Calculated properties

When the etch step *AlF2 + *O + HF(g) + HF(g) → *AlF2-F + *O-H + HF(g) (HF splitting its H-F bond over AlF2 and O, with a second HF as the proton's relay) on α-Al₂O₃(0001) covered by 5.1 terminal F and 5.1 bridging F atoms per nm² (in-plane cell area of 1.37 nm²) is calculated with HSE06-D3(BJ)//r2SCAN+rVV10 (remark: not checked against measurements; a barrierless path may exist; a higher saddle may lie on the way; the molecule first splits at other atoms; the saddle covers only a later part of the step), the forward barrier from the adsorbed state is 0.77 eV and the ETS (relative to separated reactants) is -0.62 eV. We ran HSE06-D3(BJ)//r2SCAN+rVV10 on the reaction O-SiHCl2* + O3 → O-SiCl2(OOOH)* (oxidant's insertion; following O-H* + SiHCl3 → O-SiHCl2* + HCl; the grafted Si is bonded to one O of the surface) on silanol-terminated SiO₂(101) in the α-cristobalite structure, αOH = 4.9 OH/nm² (single silanols only) (surface supercell of 1.63 nm²) (remark: not checked against measurements; one determinant describes ozone poorly) and found that its Ea (relative to the adsorbed state) is 0.52 eV, its TS energy vs. separated reactants is 0.32 eV, its reverse activation energy is 3.86 eV and its overall reaction barrier, maximum energy rise from any state to a subsequent state is 0.52 eV. We ran rev-vdW-DF2//r2SCAN+rVV10 on the etch step *TiF + HF(g) → *TiF-F + H (on 1 O) (HF splitting its H-F bond; once the site has reacted with 1 HF) on uncovered (110) surface of TiO₂ in the rutile structure (cell area 1.15 nm²) (remark: not checked against measurements; a higher saddle may lie on the way; sensitive to the slab's thickness) and found that its activation energy Ea, referenced to the adsorbed state is 0.80 eV, its ETS relative to the separated reactants is 0.02 eV and its reverse activation energy is 0.35 eV. We ran HSE06-D3(BJ)//r2SCAN+rVV10 with a ωB97M-V cluster correction on the etch step (*Si)2(*SiBr)SiBr + H2O(g) → (*Si)2(*SiBr)Si(OH) + HBr(g) (H2O replacing Br) on bromine-passivated Si(100)-2×1 surface with one bromine atom on each dimer atom (in-plane cell area of 1.18 nm²) (remark: r2SCAN+rVV10 missed its lab check on barriers; a higher saddle may lie on the way; the saddle covers only a later part of the step; the saddle may be that of another motion) and found that its forward barrier from the adsorbed state is 0.88 eV, its ETS (relative to separated reactants) is 0.60 eV and its overall Ea (max. rise from any state to a later one, incl. desorption) is 0.88 eV. We ran HSE06-D3(BJ)//r2SCAN+rVV10 with a CCSD(T) cluster correction on the etch step (*N)2(*NH)Sn(NH2) + HCl(g) → (*N)2(*NH)SnCl + NH3(g) (HCl replacing NH2; Sn in place of the reacting Si atom) on β-Si₃N₄(0001) surface with 6.0 NH₂ groups and 6.0 NH groups per nm² (in-plane cell area of 1.50 nm²) (remark: r2SCAN+rVV10 missed its lab check on barriers; a higher saddle may lie on the way; the saddle covers only a later part of the step) and found that its activation barrier with respect to the path's initial configuration is 0.31 eV and its ETS (relative to separated reactants) is -0.67 eV. When the reaction SiH2Cl* → SiH2* + Cl* (decomposition of an adsorbed fragment; the group's Cl moves to a surface Si atom that is three or more bonds from its site, and its Si atom bonds to a surface Si atom that is two bonds from its site) at the two atoms of one dimer (Si-SiH2Cl and Si-Cl) on otherwise adsorbate-free Si(001) 2×1 surface with one Ge atom in the subsurface directly under the adsorption site (surface supercell of 2.36 nm²) is calculated with RPBE//r2SCAN+rVV10 (remark: r2SCAN+rVV10 missed its lab check on barriers; a state with two lone dangling bonds may have a lower, spin-polarized form; the reference surface relaxed to a lower form), the forward reaction barrier, Ea,fwd is 0.72 eV and the reverse activation energy is 1.01 eV. When the reaction H* + H* → H2(g) (recombinative desorption) at two bonded surface atoms (In-H and P-H) on otherwise clean InP(111)A-2×2 (1.80 nm² cell) is calculated with RPBE//r2SCAN+rVV10 (remark: r2SCAN+rVV10 missed its lab check on barriers; a higher saddle may lie on the way), the forward reaction barrier, Ea,fwd is 1.55 eV and the Ea,rev (from adsorbed products) is 1.64 eV. We ran HSE06-D3(BJ)//r2SCAN+rVV10 on the reaction O-H* + O-ZrBr3* → (O)2ZrBr2* + HBr (later ligand exchange; following O-H* + ZrBr4 → O-ZrBr3* + HBr; the grafted Zr is bonded to two O and one OH of the surface) on hydroxylated monoclinic ZrO₂(1̄11) surface with a bridging OH density of 4.5 nm⁻² (surface supercell of 1.33 nm²) (remark: r2SCAN+rVV10 missed its lab check on barriers; may be largely strain; the saddle may be that of another motion) and found that its Ea from an intermediate is 2.07 eV, its barrier for the back reaction out of an intermediate is 1.60 eV and its effective energy barrier including the desorption step (largest climb from any state to any later state) is 2.57 eV. When the reaction S-H* + Si2Cl6 → S-Si(SiCl3)Cl2* + HCl (first ligand exchange; SiCl3 = trichlorosilyl) on SH/H-terminated Ge(100)-(2×1), one of each per dimer, with all SH groups on the same side of the dimer row (surface supercell of 1.28 nm²) is calculated with rev-vdW-DF2//r2SCAN+rVV10 (remark: r2SCAN+rVV10 missed its lab check on barriers), the Ea (relative to the adsorbed state) is 0.83 eV, the TS energy vs. separated reactants is 0.45 eV, the Ea,rev (from adsorbed products) is 0.30 eV and the effective energy barrier including the desorption step (largest climb from any state to any later state) is 0.83 eV.